Computed values

compound  space group  case  method  formation energy [eV]
Pd$_{3}$Ba$_{2}$As$_{3}$  Immm  neutral point defect $\mathrm{V_{Ba}}$ (next to 6 As and 8 Pd), 32-atom cell, chemical potentials of the pure elements  PBEsol  4.23
Mo$_{3}$TiZr$_{2}$N$_{6}$  P312  neutral point defect $\mathrm{V_{Zr}}$ (site 1 of 2), 36-atom cell, chemical potentials of the pure elements  r2SCAN+D3(BJ)  3.15